Crystal	Symmetry	Case	Method	Result	expt.
Fe₄VTi₅	#123	-	r2SCAN meta-GGA	ΔHf -0.17 eV per atom	-
Janus SnSeS	-	-	r2SCAN+rVV10	BTE-calculated LTC along the a axis at room temperature using r2SCAN 11.95 W m-1 K-1; κ_lat,b (300 K, BTE, r2SCAN) 11.95 W m-1 K-1; κL along c at room temperature (r2SCAN-BTE) 1.87 W m-1 K-1; phonon mean free path at 50% cumulative lattice thermal conductivity at room temperature (BTE, r2SCAN) 54.4 nm; directionally averaged lattice thermal conductivity κl at room temperature for a monoisotopic composition (Peierls–Boltzmann equation, r2SCAN) 8.73 W m-1 K-1; relative weight of four-phonon processes in the scattering of heat-conducting phonons at room temperature (r2SCAN Boltzmann transport) 5.0 %	-
SnIn₂ZnP₄	#121	-	HSE06 with spin-orbit coupling where it matters, at 300 K	density of states effective mass for electrons mde with the HSE06 hybrid functional 0.10 m_e	-
ordered ZnTe₀.₂₅S₀.₇₅	#31	-	r2SCAN+rVV10	net magnetization 0.00 μ_B/atom	-
monoclinic tricobalt tetraselenide	-	-	r2SCAN+rVV10	net magnetization 0.00 μ_B/atom	-
TaLiO₂	#194	-	an optimally tuned hybrid (PBE-based, with a spin-orbit correction)	excess of the minimum direct energy gap over Eg as predicted by the optimally tuned hybrid 0.00 eV	-
MgVO3	Cmcm	-	Boltzmann equation in r2SCAN	relative coherence contribution to the lattice thermal conductivity at room temperature (BTE, r2SCAN) 2.60 %; r2SCAN Boltzmann-equation mean phonon linewidth relative to frequency at room temperature 1.67 %	-
Mo₄Nb₅Ta₂	#12	-	Meep, on r2SCAN	dense-line contrast of the mask 90.6 %; two-pitch best-focus delta of the mask 13.6 nm	-
ZnCa₃O(1 0 0) slab	#74	-	r2SCAN meta-GGA	surface energy per unit area 0.72 J/m^2	-
MgAlCrS4	Imma	-	r2SCAN+rVV10	net magnetization 0.00 μ_B/atom	-
Mn₃Ca₈N₈	#12	-	r2SCAN meta-GGA	ΔHf -0.99 eV per atom	-
MnLiCl₃	#12	-	r2SCAN+U+rVV10	calculated smallest direct gap 4.41 eV	-
LaCa₂KF₈	#123	-	r2SCAN meta-GGA	net magnetization 0.00 μ_B/atom	-
Cd3ZnSe4	P-43m	-	r2SCAN meta-GGA	lattice thermal conductivity along the most conductive direction at room temperature (BTE, r2SCAN) 5.75 W m-1 K-1	-
MgZnO2	P3m1	-	phonons at Γ and the response to a field (r2SCAN)	static dielectric constant used in AMSET 7.2; effective polar-optical-phonon (POP) energy 77 meV	-
ZnCrO₄ (zinc chromate(VI))	#63	-	r2SCAN meta-GGA	bulk modulus 80 GPa	-
MgCd3S4	P-43m	-	QSGW with the vertex	bandgap Eg (QSGW + vertex) 3.32 eV; vertex-corrected QSGW direct band gap 3.32 eV	-
HgGe₂Sb₂	#166	-	r2SCAN+rVV10	principal plasma energy ratio ħω_p,mid/ħω_p,max 1; solar absorptance αs (flat surface) 34 %; light transmittance τv of a layer of thickness 10 nm under daylight illumination 6 %; −ε1/ε2 at 633 nm 0.00; reflectance (633 nm) 62 %; polarization-dependent reflectance difference (633 nm) 2 points	-
Al₂Ho₂Ge₃	#12	-	r2SCAN meta-GGA	theoretical density 6.83 g/cc; decomposition energy (negative if stable) 17 meV per atom; total density of states (TDOS) at EF 0.54 per eV per atom	-
LuMnGe2	Cmmm	(110) surface	r2SCAN meta-GGA	work function 3.46 eV	-
beta-gallium sesquiselenide	#9	-	r2SCANh	ΔHf -0.74 eV per atom	Ga2Se3 (phase not stated): formation enthalpy -406 kJ/mol, or -0.8416 eV/atom
Cd2Zn2TeS3	C2	-	r2SCAN+rVV10	lattice thermal conductivity along the most conductive direction at room temperature (BTE, r2SCAN) 6.94 W m-1 K-1	-
Mo5B6	Cmmm	-	r2SCAN meta-GGA	G 204 GPa; E-modulus 505 GPa	-
Ni₆Pr₁₂Ge(1 0 0) slab	#204	no spin	r2SCAN meta-GGA	surface energy per unit area 0.97 J/m^2	-